Simulation summary

intermetallic HfNiAg [I4mm, tetragonal] by HSE06 hybrid DFT -> density of states within about 0.2 eV of the Fermi level 0.263 states/eV per atom, mean Fermi velocity 6.574 10⁵ m/s
gold silicide (Au$_3$Si) [Pmmm, orthorhombic] by DFT-LDA -> density of states within about 0.2 eV of the Fermi level 0.293 states/eV per atom, mean Fermi velocity 9.613 10⁵ m/s, Drude plasma energy (mean over directions) 7.166 eV, resistivity times mean free path, ρλ (mean over directions) 10.30 10⁻¹⁶ Ω m²
Zn2Al2S2Se3 [P-3m1] by r²SCAN+D3(BJ) -> hole mass (harmonic mean over directions) 0.536 m_e
barium cadmium selenide (BaCd$_3$Se$_4$) [P6$_3$/mmc, hexagonal], on the lattice of BaCa3Se4 by HSE06 hybrid DFT -> computed smallest direct gap 1.217 eV
fcc copper by MS-PBEl -> density of states within about 0.2 eV of the Fermi level 0.296 states/eV per atom, mean Fermi velocity 10.98 10⁵ m/s
intermetallic YZr$_3$Al$_8$ [P3m1, trigonal] by DFT (PBEsol) -> density of states within about 0.4 eV of the Fermi level 0.427 states/eV per atom, shear modulus (Hill average) 86.38 GPa, Young's modulus (Hill average) 205.0 GPa, elastic constant C11 234.3 GPa, elastic constant C12 47.57 GPa, elastic constant C13 54.22 GPa
sodium nickel oxide (Na$_2$NiO$_2$) [R$\bar{3}$m, rhombohedral], on the lattice of Ag2NiO2 by DFT (PBEsol) -> net moment 0.23 μB per atom
hafnium tin oxide (HfSnO$_4$) [Cmmm, orthorhombic] by PET-MAD-S 1.6 (machine-learned potential) -> volume 12.3 Å³ per atom
LaNi [R-3m] by MS-PBEl -> energy of formation -0.26 eV per atom [observed: LaNi (CrB type, Cmcm): formation enthalpy = -49.6 kJ/mol, or -0.257 eV/atom]
MnPtNi4 [Cmmm], +1.5% uniaxial strain along [100] by r²SCAN+rVV10 -> net moment 1.17 μB per atom
TiSb$_2$O$_6$F$_2$ [P$\bar{3}$, trigonal] by HSE06+D3 (remark: without LO-TO splitting) -> top optical phonon 900 cm⁻¹
Pd2Ge [I4/mmm] by PET-OMat-S (machine-learned potential) -> volume 16.9 Å³ per atom